Computed values

Crystal  Space group  System  Method  Result  measured
AlBN2  Cm  -  SCAN+rVV10  theoretical smallest direct gap 3.296 eV  -
Cs2ZrBr5I  I4mm  biaxial ε∥ = +1.6%, (100) plane  HSE  theoretical smallest direct gap 3.445 eV  -
Cs2TiI6  Fm-3m  -  LDA (VWN)  theoretical smallest direct gap 0.830 eV  -
ScInS3  P2_1/m  +1.5% [010] uniaxial strain, lateral dimensions fixed  HSE06+D3  theoretical smallest direct gap 2.908 eV; energy relative to the unstrained cell 1.886 meV/atom; uniaxial stress, positive in tension 1.365 GPa  -
RbAgO2  Pmmm  -  r²SCAN0  theoretical smallest direct gap 3.790 eV  -
Na2ZnSiS2Se2  Fmm2  (010)-plane biaxial strain: +2.4%, cell clamped out of plane  SCAN0  theoretical smallest direct gap 3.370 eV  -
In2Ga6Se7S  P3m1  -  HSE06+D3(BJ)  theoretical smallest direct gap 1.561 eV; hole mass (harmonic mean over directions) 0.297 m_e; shear modulus (Hill average) 21.67 GPa; Young's modulus (Hill average) 54.20 GPa; elastic constant C11 98.24 GPa; elastic constant C12 28.00 GPa  -
CdHg3Zn4Te8  P3m1  -  HSE  theoretical smallest direct gap 0.784 eV  -
ZnTe  -  -1.6% [111] uniaxial strain  GLLB-SC  theoretical smallest direct gap 1.892 eV  unstrained ZnTe (sphalerite, F-43m): band gap = 2.25 eV (at Γ)
SiN2  Pa-3  +2% [111] uniaxial strain, lateral dimensions fixed  HSE  theoretical smallest direct gap 7.106 eV  -
Sr2CdO3  P-3m1  in the Ca2CdO3 lattice  HSE  theoretical smallest direct gap 4.580 eV  -
6H-SiC  -  biaxial ε∥ = +0.5%, (10-10) plane  MGGAC  theoretical smallest direct gap 3.876 eV  unstrained SiC (cubic, F-43m): smallest direct gap = 6.0 eV (300 K)